DFT results

Ba2ZrTiO6 [Amm2], +3% biaxial strain in the (001) plane, other dimensions held by GGA-PBEsol (remark: doubtful) -> E_strain 25.92 meV/atom
InAlO₃ [R32, rhombohedral], +1% biaxial strain in the (0001) plane, other dimensions held by GGA-PBEsol -> E_strain 3.398 meV/atom, average in-plane stress (tensile positive) 5.170 GPa
HfSeTe, 2D form, -1% biaxial strain in its plane by PET-OMat-S (machine-learned potential) -> E_strain 1.652 meV/atom, mean in-plane 2D stress (positive = tensile) -0.604 N/m
zinc-blende ZnTe, +3% uniaxial strain along [110] by r²SCAN -> E_strain 5.198 meV/atom, axial stress under uniaxial loading (tensile positive) 1.934 GPa
ordered ZnS₀.₅Se₀.₅ [P3m1, trigonal], +3% biaxial strain in the (0001) plane by PET-OMat-S (machine-learned potential) -> E_strain 14.94 meV/atom, average in-plane stress (tensile positive) 3.459 GPa
CuCoPtNi [Pmmm, orthorhombic], -0.75% biaxial strain in the (100) plane by GGA-PBE (remark: doubtful: it includes the strain energy of another functional's geometry) -> E_strain 9.481 meV/atom
In₂GaSb₃ [I-4m2, tetragonal], +3% biaxial strain in the (001) plane by PET-OMat-S (machine-learned potential) -> E_strain 9.607 meV/atom, average in-plane stress (tensile positive) 1.505 GPa
ZnCr2O4 [Fd-3m], -2.4% biaxial strain in the (001) plane by rigid-ion Morse (force field) (remark: not the ground state) -> E_strain 9.923 meV/atom, average in-plane stress (tensile positive) -6.527 GPa
ScInSiGeO₇ [P1, triclinic], -2.4% biaxial strain in the (001) plane by SevenNet-0 (machine-learned potential) -> E_strain 9.210 meV/atom, average in-plane stress (tensile positive) -4.941 GPa
SnGeSi [Imm2, orthorhombic], +1.6% biaxial strain in the (100) plane, other dimensions held by CHGNet 0.3.0 (machine-learned potential) (remark: doubtful: it relaxed to a cell whose proportions differ from the given one's by over 8%) -> E_strain 4.531 meV/atom, average in-plane stress (tensile positive) 1.632 GPa
Rb₄Ca₃CdCl₁₂ [Im-3m, cubic], +1.5% uniaxial strain along [001], other dimensions held by LDA -> E_strain 1.171 meV/atom, axial stress under uniaxial loading (tensile positive) 1.038 GPa
Pb₂LaNbO₆ [Pmm2, orthorhombic], -2% uniaxial strain along [001] by MACE-MPA-0 (machine-learned potential) -> E_strain 0.656 meV/atom, axial stress under uniaxial loading (tensile positive) -0.569 GPa
Zn₃SeTe₂ [Cmc2₁, orthorhombic], +4.5% biaxial strain in the (001) plane, other dimensions held by SevenNet-l3i5 (machine-learned potential) -> E_strain 34.45 meV/atom, average in-plane stress (tensile positive) 3.969 GPa
B₄N₃P [R-3m, rhombohedral], +3% shear strain between [1-100] and [11-20] by GFN1-xTB (tight binding) -> E_strain 4.988 meV/atom, shearing stress 4.891 GPa
Ag₂CuSn [P2₁/m, monoclinic], +2% biaxial strain in the (001) plane by r²SCAN (remark: doubtful) -> E_strain 2.845 meV/atom
H2MnO2, sheet, +2% biaxial strain in its plane by MACE-MPA-0 (machine-learned potential) -> E_strain 4.247 meV/atom, mean in-plane 2D stress (positive = tensile) 1.622 N/m